Calculated properties

Q: What does r2SCAN+rVV10 give for C2H6 adsorbate on the (101) surface of α-cristobalite SiO2 bearing 2.4 Me3SiO– and 2.4 OH groups per nm² (undissociated, 0.61 molecules/nm²) (remark: not checked against measurements; one of several forms of this termination)?
A: The adsorption energy (negative if bound) is -0.31 eV.

Q: What does rev-vdW-DF2//r2SCAN+rVV10 give for Hf(NEt2)4 adsorbed on amorphous HfO2 with 6.7 OH per nm² (undissociated, 0.42 molecules/nm²) (remark: not checked against measurements; one small patch, and a learned potential made the glass; at best metastable, as a reacted form is lower in r2SCAN+rVV10)?
A: The adsorption energy (negative if bound) is -1.13 eV.

Task: estimate the RPBE-D3//r2SCAN+rVV10 result for H2 on Si(100)(2×1) with a single OH and a single H on each dimer, the OH groups aligned on one side of the row (undissociated, 0.85 molecules/nm²) (remark: not checked against measurements).
Answer: adsorption energy (negative if bound) -0.09 eV

Task: estimate the rev-vdW-DF2//r2SCAN+rVV10 result for SiMe3(NMe2) adsorbed on hydroxylated α-Al2O3(0001), with 15.3 bridging OH per nm² (undissociated, 0.73 molecules/nm²) (remark: not checked against measurements).
Answer: adsorption energy (negative if bound) -0.74 eV